Simulation summary

PBEsol gives Ca2VN3 (space group C2/c) (at 4 GPa) a largest N–ligand distance in the first coordination shell of 1.850 Å and a volumetric strain of -3.562 %. optB88-vdW gives Ba2BiTaO6 (space group R-3) (+2% [0001] uniaxial strain) a directional harmonic mean hole mass ⟨1/m_h*⟩⁻¹ of 0.436 m0, a strain energy of 2.596 meV atom⁻¹ and a σ (uniaxial, tension positive) of 2.478 GPa. LDA gives AlBN2 (space group Pm) (-1.2% equibiaxial strain in (001)) (remark: doubtful: it relaxed to a cell whose proportions differ from the given one's by over 8%) an atomic volume of 8 Å³ per atom. LDA predicts that Mn2PBr (space group P3m1) (on the lattice of Mn2PI) has an average electron speed at the Fermi level of 1.673 10⁵ m/s and a largest local magnetic moment (spin contribution) of 4.050 μB.